First-principles data

monolayer PtSe2 on Ta2Se was studied in r²SCAN+rVV10, where its rigid work of separation equals 0.360 J/m^2, its interlayer spacing at the contact equals 3.24 angstrom, its contact work function equals 3.77 eV and its VL shift on addition of the two-dimensional layer equals 0.760 eV. Within r²SCAN+rVV10 with HSE06 band edges, Fm-3m PbF2(110) on P21/m HfS3(001) is found to have a valence-band offset (PbF2 minus HfS3) of -0.549 eV and a conduction-band offset (PbF2 minus HfS3) of 2.94 eV. Within r²SCAN+rVV10, hexagonal GaN(10-10) on orthorhombic PdF4(010) is found to have a shortest distance across the interface of 1.45 angstrom. Within r²SCAN+rVV10, rhombohedral GeTe(11-20) on trigonal SiO2(01-11), coincidence cell 3 is found to have a work of separation W_sep of 0.167 J/m^2, a shortest distance across the interface of 1.84 angstrom and an interface dipole of -0.0432 eV. Within r²SCAN+rVV10, monolayer LaOCl stacked on monolayer SbI3 is found to have a binding energy per unit area of 9.42 meV/Å^2, a d_int of 3.51 angstrom and an interface dipole of -0.0260 eV. Within r²SCAN+rVV10, orthorhombic Sr2Nb2O7(010) on tetragonal SnO2(110), coincidence cell 2 is found to have a work of separation W_sep of 0.627 J/m^2, a shortest distance across the interface of 2.13 angstrom and an interface dipole of -0.763 eV. Within a dielectric-dependent hybrid with spin–orbit coupling, the interface of Na0.5Ag0.5NbO3 with NaTa0.75Nb0.25O3 (substrate: SrTiO3(001)) is found to have a valence-band offset (Na0.5Ag0.5NbO3 minus NaTa0.75Nb0.25O3) of 0.993 eV, a calculated band gap of Na0.5Ag0.5NbO3 of 2.49 eV and a calculated band gap of NaTa0.75Nb0.25O3 of 4.07 eV. Fm-3m Ir2P(100) on P4/mmm TiAl(001) was studied in r²SCAN+rVV10, where its work of separation W_sep equals 7.97 J/m^2, its shortest distance across the interface equals 2.55 angstrom and its interfacial contact potential equals 0.367 eV. Zr3Ti/a-ZrO2 was studied in r²SCAN with HSE06 band edges (remark: a learned potential made the glass; doubtful), where its Schottky barrier to the valence band equals 4.19 eV. Within r²SCAN+rVV10 with HSE06 band edges, the orthorhombic GeSe(100)/hexagonal MoSe2(0001) interface is found to have a valence-band offset (GeSe minus MoSe2) of 0.490 eV and a conduction-band offset (GeSe minus MoSe2) of 0.420 eV. Within r²SCAN+rVV10 with HSE06 band edges, Fd-3m Si(100) on P4/nmm BiOBr(001), fit 2 is found to have a valence-band offset (Si minus BiOBr) of 2.53 eV and a conduction-band offset (Si minus BiOBr) of 0.849 eV. the Ni(001)–tetragonal zirconia-type HfO2(101) interface was studied in r²SCAN+rVV10, where its metal–substrate distance equals 1.55 angstrom.